Calculated properties

crystal  symmetry  system  theory  surface energy [J/m²]
LaScAu  Pnma  (010) surface  r2SCAN meta-GGA  1.13